Simulation summary

pristine ruthenium (0001) substrate, surface Ru atom (bonded to 9 Ru, and to Cl of the adsorbate; level with the adsorbate-free surface's top heavy atom; one of 7 alike) beside the adsorbed product of the step MoOCl4 → MoOCl3* + Cl*, adsorption density 0.99 nm⁻² by PBEsol ΔSCF on r2SCAN+rVV10 geometries (remark: its lab check passed, but had no case like this; the product may have lower forms) -> Ru 3d5/2 BE (vs. E$_{F}$, one-point calibration to experiment) 279.73 eV, Ru 3d5/2 core-level shift with respect to the substrate line -0.26 eV
bare RuAl(110), surface Ru atom (bonded to H, 6 Al and 4 Ru; level with the adsorbate-free surface's top heavy atom; one of 2 alike) beside intact adsorbed Ti(NMe2)4, coverage 1.00 per nm² by PBEsol ΔSCF on r2SCAN+rVV10 geometries (remark: its lab check passed, but had no case like this; its calibration, in a metal, may not carry over) -> Ru 3d5/2 BE (vs. E$_{F}$, one-point calibration to experiment) 278.56 eV